Computed values

Formula	Case	Functional	Remark	Result
single W adatom on C-covered Ru(0001) (θ_C = 0.25 ML)	-	r2SCAN+rVV10	the adatom is metastable, as it's lower once it enters or rearranges the surface; the added element's arrangement is assumed	distance to the closest C atom at the energetically most favorable site 1.95 angstrom; height above the topmost atom of the clean surface at the most stable adsorption site 0.96 angstrom; Bader charge at the most stable site 1.13 e; magnitude of the Hirshfeld atomic spin population N↑ − N↓ of the adatom at the minimum-energy site 0.00 μB
the reaction POF3* → PF2O* + F* on Rh(111)	-	harmonic transition-state theory on r2SCAN+rVV10//rev-vdW-DF2	the same calculation in rev-vdW-DF2 missed its lab check on barriers; no saddle, as the path falls straight to the products; the slab's lower magnetic state isn't used	200 °C forward rate constant, log10(k/s⁻¹) 13.0; 300 °C forward rate constant, log10(k/s⁻¹) 13.1; 400 °C forward rate constant, log10(k/s⁻¹) 13.1; base-10 logarithm of the per-site reverse rate constant in s⁻¹ at 300 °C and unit coverages 5.7; log10 γ at 300 °C, γ = reaction probability per gas-surface collision 0.0
B2 RhTi	-	LAK	not checked against measurements; the lattice has imaginary phonons at 295 K in one or more functionals	ballistic-limit conductance per cross-sectional area, current crossing the (001) plane 1.36 ×10¹⁵ S/m²; ballistic-limit conductance per cross-sectional area, current crossing the (110) plane 1.38 ×10¹⁵ S/m²; ballistic-limit conductance per cross-sectional area, current crossing the (111) plane 1.40 ×10¹⁵ S/m²; orientation-averaged ballistic conductance per unit area 1.38 ×10¹⁵ S/m²
amorphous 1:3:6 indium-gallium-zinc oxide	Ga atom (bonded to 4 O; 3.88 Å from the defect) at interstitial H (charge -1; as H on metal; nearest metals Zn at 1.6 Å, Zn at 1.7 Å, Zn at 2.7 Å, Zn at 3.0 Å and Zn at 3.0 Å)	r2SCAN	such values missed their lab check; a learned potential made the glass; usually not the lowest form at this charge	⁷¹Ga quadrupole coupling constant (C_Q) 22.0 MHz; asymmetry parameter η of the electric field gradient tensor 0.24
HfO2 (amorphous, 6.7 surface OH per nm²)	O atom (bonded to C and Si, and to Hf of the surface) of intact adsorbed SiMe3(OEt), surface coverage 0.84 nm⁻²	r2SCAN ΔSCF on r2SCAN+rVV10 geometries	not checked against measurements; one small patch, and a learned potential made the glass	core-level O 1s binding-energy shift (relative to O bonded to C and Si in gaseous SiMe3(OEt)) -0.23 eV; initial-state part of the O 1s shift (relative to O bonded to C and Si in gaseous SiMe3(OEt)) 1.15 eV; final-state (screening) part of the O 1s shift (relative to O bonded to C and Si in gaseous SiMe3(OEt)) -1.38 eV
gaseous BMe2(OMe)	name: methoxydimethylborane	binary-encounter-Bethe (BEB) theory on Hartree-Fock orbitals with an ωB97M-V threshold	not checked against measurements	total ionization cross section at an incident electron energy of 12 eV 0.168 Å²; total ionization cross section at an incident electron energy of 15 eV 0.853 Å²; total ionization cross section at an incident electron energy of 20 eV 3.36 Å²; total ionization cross section at an incident electron energy of 30 eV 7.33 Å²; total ionization cross section at an incident electron energy of 50 eV 10.8 Å²; total ionization cross section at an incident electron energy of 70 eV 11.7 Å²
nitrogen substituting for oxygen in amorphous gallium zinc oxide with Ga:Zn = 1:2	on a threefold-coordinated O site with Ga (1.83, 1.85 Å) and Zn (1.99 Å) neighbors in the pristine host	DD-PBE0	a learned potential made the glass; not checked against measurements, and a related check on crystals missed; one site in one model	O vacancy filling energy relative to ½N2 (q = 0 empty, q = -1 filled, EF at the CBM, negative if exothermic) -1.20 eV; O vacancy filling energy relative to ½N2 (q = +2 empty, q = -1 filled, EF at the CBM, negative if exothermic) -3.80 eV
amorphous Ga2O3	O atom (bonded to 3 Ga; 1.74 Å from the defect) at an O vacancy holding two H (charge +2; as one H on metal and a hydroxyl; the missing O was bonded to 3 Ga; nearest metals Ga at 1.8 Å, Ga at 1.9 Å, Ga at 2.4 Å, Ga at 3.1 Å and Ga at 3.5 Å)	HSE06 on r2SCAN geometries	such values missed their lab check; a learned potential made the glass	oxygen-17 quadrupolar coupling C_Q 5.50 MHz